With r2SCAN+rVV10, we obtain for Li$_{3}$InBi$_{2}$ (I$\bar{4}$2d) a bulk modulus of 28 GPa.

Calculations on GeS$_{2}$ (Pmc2$_{1}$) with r2SCAN+rVV10 yield an energy above competing phases of 30 meV/atom.